When an O_i^0 center in trigonal SrMnAsO6 [P312, No. 149] (27-atom host supercell, chemical potentials taken from the elemental phases) is calculated with DFT-r2SCAN (remark: doubtful: the run may have ended in a false, metastable or unconverged electronic or spin state), the energy of formation is 0.77 eV. We ran SevenNet-l3i5 (machine-learned potential) on monoclinic Sr3In2As4 [C2/m, No. 12] and found that its compression modulus is 31 GPa. We ran BEEF-vdW on a (11-20) slab of rhombohedral V2RhC [R3m, No. 160] (film 4.3 angstroms in thickness) (remark: doubtful: it includes the strain energy of another functional's geometry) and found that its surface formation energy is 2.80 J m⁻². When a neutral Si interstitial in ZnSiN2 [R3m] (28-atom cell, from the pure elements) is calculated with HSE06+D3(BJ) (remark: doubtful: it includes the strain energy of another functional's geometry), the energy of formation is 3.07 eV. When a (110) slab of tetragonal Hf5Fe4Pd [P4/mmm, No. 123] (film 8.7 angstroms in thickness) is calculated with SevenNet-l3i5 (machine-learned potential), the surface formation energy is 1.57 J m⁻². When a (100) slab of orthorhombic InGa2As2Sb [Imm2, No. 44] (film 8.4 angstroms in thickness) is calculated with MACE-MPA-0 (machine-learned potential), the surface formation energy is 0.41 J m⁻². When tetragonal Mn2Ni12InGa [I4/mmm, No. 139] is calculated with optPBE-vdW (remark: doubtful: it includes the strain energy of another functional's geometry), the ΔHf is -0.12 eV per atom. We ran HSE12 on a (110) slab of tetragonal Mg4Ga2N [I4_1/amd, No. 141] (film 7.5 angstroms in thickness) (remark: doubtful: it includes the strain energy of another functional's geometry) and found that its surface formation energy is 1.29 J m⁻².